Calculated properties

## Ca2PdV2O8 [#14]
r2SCAN+rVV10 results
E_f: -2.62 eV atom⁻¹

## Al7O3(PO4)5 [#1]
r2SCAN meta-GGA results
atomic volume: 13.6 Å^3/atom

## CrP [#187]
r2SCAN, from the Fermi surface results
average plasma frequency ωp: 4.36 eV

## Ca2ScNbSi2O10 [P-1]
PBE0 results
total magnetic moment per atom: 0.00 μ_B/atom

## TlSbO2 [#57], gap: G0W0, wavelength: 248, period: 100, width: 30, height: 150
r2SCAN with the gap of G0W0 from r2SCAN, with independent particles results
film n at 248 nm: 3.19
film extinction coefficient at 248 nm: 0.86

## TlLaSe2 [#166]
HSE06 hybrid DFT results
calculated smallest direct band-gap energy Eg,dir: 2.68 eV
calculated E_gap with SO coupling: 2.06 eV

## Ta2Zn3Al14Ge [#11]
r2SCAN meta-GGA results
E_f: -0.08 eV atom⁻¹

## La2SnH [#129]
DFT-LDA results
shear modulus μ: 27 GPa
Young's modulus: 70 GPa

## SnGeSeS [#11], (110)-oriented surface
r2SCAN+rVV10 results
surface energy σ: 0.38 J/m^2

## Ca2Mg2Cu6Zn9 [#166], (01-12)-oriented surface
r2SCAN meta-GGA results
surface energy σ: 1.03 J/m^2

## La2YWO3N3 [#4]
r2SCAN meta-GGA results
E_f: -2.43 eV atom⁻¹

## BeB2N2 [#166]
r2SCAN meta-GGA results
E_f: -0.54 eV atom⁻¹

## SnP [Cmcm]
r2SCAN meta-GGA results
E_f: 0.11 eV atom⁻¹

## Li3Nb4Ru3RhSi4 [#215], temperature: 300
Boltzmann equation in PET-MAD, on a structure that the potential relaxed and DFT didn't results
Tr(κL)/3 at 300 K (BTE, ML interatomic potential): 12.65 W/mK
maximum directional lattice thermal conductivity κ_lat at T = 300 K (BTE with MLIP force constants): 12.65 W/mK
lattice contribution to the thermal conductivity at 300 K, minimized over direction (Boltzmann equation, ML interatomic potential): 12.65 W/mK
ratio of maximum to minimum directional lattice thermal conductivity at 300 K from the Boltzmann transport equation with a machine learning interatomic potential: 1.00
average isotopically pure lattice thermal conductivity at 300 K (BTE, machine-learning potential): 12.85 W/mK
MLIP-BTE average phonon linewidth normalized by frequency at 300 K: 0.65 %

## MgScGaS4 [#62], spin-unpolarized
r2SCAN meta-GGA results
atomic volume: 20.8 Å^3/atom

## Sr2Fe2O5 [#55]
r2SCAN meta-GGA results
K0: 122 GPa

## InSbS [#62]
r2SCAN+rVV10 results
calculated band-gap energy: 1.42 eV

## LiAgCl2 [R-3m]
HSE06 hybrid DFT results
calculated smallest direct band-gap energy Eg,dir: 4.57 eV

## MgSnSb2 [I-42d], temperature: 900, bands: hse06, carriers: holes, doping: 19
strained cells' stresses (r2SCAN) results
longitudinal elastic constant cl (input to AMSET): 65 GPa

## Ta3Os [Pm-3n]
r2SCAN meta-GGA results
K0: 263 GPa

## ZnAl2Te4 [#82], gap: HSE06, wavelength: 193, thickness: 500
an independent-particle absorption spectrum (r2SCAN, shifted to HSE06's gap) results
calculated optical absorption edge minus bandgap: 0.06 eV
index of refraction n for 193 nm light: 1.77
Δn(193 nm): 0.049

## ReO2 [#60]
r2SCAN meta-GGA results
largest atomic magnetic moment: 0.33 Bohr magnetons
saturation magnetic polarisation Js: 0.00 T
energetic preference for ferromagnetism over the lowest-lying alternative ordering: -25 meV per magnetic atom

## MnNi2Ge3 [#62], (121)-oriented surface
r2SCAN meta-GGA results
vacuum work function: 4.34 eV

## chalcopyrite BeSiAs2 [I-42d], (110) surface
r2SCAN+rVV10 results
E_vac − E_VBM: 5.45 eV